First-principles data

Mo2Ir5Pt (space group Amm2, no. 38) | r2SCAN meta-GGA | elastic stiffness constant C11 650 GPa | elastic stiffness constant C12 210 GPa | elastic stiffness constant C13 228 GPa | elastic stiffness constant C22 612 GPa | elastic stiffness constant C23 216 GPa | elastic stiffness constant C33 595 GPa
Sr3PtO6 (space group R-3, no. 148) | r2SCAN meta-GGA | magnetisation μ_0M 0.15 T | spin polarization at E_F -100 %
Sr3TiTa2O9 (space group C2/m, no. 12) | r²SCAN+U | V_zz at the Ti nucleus 3.61 ×10²¹ V/m² | EFG asymmetry parameter η at the Ti site 0.06 | absolute value of eQV_zz/h at the titanium nucleus 21.6 MHz | highest Ti NQR frequency 4.62 MHz
RbCo(SeO4)2 (space group P-1, no. 2) | r²SCAN+U | magnetisation μ_0M 0.25 T
Hf3Mn4P4 (space group Immm, no. 71) | r2SCAN meta-GGA | V_zz at the Mn nucleus -0.87 ×10²¹ V/m² | EFG asymmetry parameter η at the Mn site 0.57 | absolute value of eQV_zz/h at the manganese nucleus 6.94 MHz | highest Mn NQR frequency 1.97 MHz
Y6Si2SeS3 (space group C2/m, no. 12) | r2SCAN meta-GGA | bulk elastic modulus 81 GPa
Ag2Au4Sn3 (space group C2/m), 119Sn Mössbauer spectrum | r2SCAN meta-GGA | site-averaged isomer shift δ_IS (CaSnO3 or SnO2 reference) 2.35 mm/s
Ce2S3F (space group Ibam, no. 72) | r2SCAN meta-GGA | magnetisation μ_0M 0.082 T | spin polarization at E_F 100 %